| compound | case | theory | remark | oxygen–silicon bond length [Å] | H···A hydrogen-bond length (accepted from O) [Å] | H···A hydrogen-bond length (accepted from N) [Å] |
|---|---|---|---|---|---|---|
| low-cristobalite SiO2 (101) facet terminated by single silanols at 4.9/nm² | surface O atom (bonded to Si; accepting an H bond from N, accepting an H bond from O; level with the adsorbate-free surface's top heavy atom) beside reacted Zr(NEtMe)4 (turned into C12H34N4Zr (with H2 from the slab, on O)), adsorbate coverage of 0.61 per nm² | r2SCAN+rVV10 | other products may be lower | 1.57 | 1.71 | 1.70 |